DFT results

low-density a-InGaZnO4 model with ρ = 5.53 g·cm⁻³, O atom (bonded to 1 In, 1 Ga and 1 Zn at 1.86 to 2.05 Å), non-defective cell, melt-quench realization 3
functional: r2SCAN meta-GGA
remark: such values missed their lab check; a learned potential made the glass
NQCC C_Q for ¹⁷O: 4.85 MHz
quadrupolar asymmetry: 0.62